Crystal & Symmetry & Case & Functional & Effective mass of electrons [m₀] \\
\hline
triclinic Be$_{2}$ZnCd$_{3}$S$_{6}$ & P1, no. 1 & - & GGA-PBEsol & 0.20 \\
trigonal InAlSb$_{2}$ & P3m1, no. 156 & uniaxial strain ∥ [11-20]: -1% & GGA-PBEsol & 0.04 \\